fcc Cu Σ5 (210)[001] symmetric tilt GB with B on an interstitial site, 1 B/(0.14 nm² GB), tension ⊥ GB, T = 0 K, fixed lateral cell, 30-site bicrystal, min. width 3.6 Å, GB–GB distance 12 Å, ε vs. clean bicrystal length, tension > 0 by RPBE → σ$_n$ at ε = 18% 15.1 GPa, σ$_n$ at ε = 21% 15.8 GPa, σ$_n$ at ε = 24% 16.3 GPa, σ$_n$ at ε = 25.5% 16.4 GPa